## L21 NbNi₂Sn(1 1 0) surface, 8.7 Å film
DFT-LDA results
remark: doubtful: it includes the strain energy of another functional's geometry
surface energy: 1.66 J/m2

## monoclinic ordered Ag₅Te₂Se₀.₅S₀.₅ [C2, No. 5]
PET-OMAD-S (machine-learned potential) results
formation energy: 0.05 eV/atom

## orthorhombic CsK₂Br₃(0 1 0) surface [Immm, No. 71], 3.4 Å film
TASK results
remark: doubtful
theoretical band gap: 5.93 eV

## BaSrTi2O6 [Fm-3m]
DFT-LDA results
volume: 11.9 Å³/atom

## orthorhombic La₂Ru₂Zn [Immm, No. 71]
r2SCAN meta-GGA results
lattice constant a: 4.248 Å
lattice constant b: 5.959 Å
lattice constant c: 8.459 Å
density: 8.457 g/cm³
mean distance to the nearest neighbour: 2.743 Å
mean distance from Zn to its 4 nearest neighbours: 2.624 Å

## IrIn2BiO8 [Cmmm], (010) surface, 6.9 Å film
HSE06 hybrid DFT results
remark: not the ground state
magnetic moment: 0.17 μB/atom

## tetragonal RbCo₂Se₂ [I4/mmm, No. 139]
HSE06 hybrid DFT results
remark: doubtful
volume: 23.1 Å³/atom

## tetragonal Cs₂MoOCl₅ [I4mm, No. 107]
DFT (PBEsol) results
hole mass (harmonic mean over directions): 2.585 m_e
shear modulus (Hill average): 5.94 GPa
Young's modulus (Hill average): 15.12 GPa
elastic constant C11: 18.12 GPa
elastic constant C12: 5.57 GPa
elastic constant C13: 8.51 GPa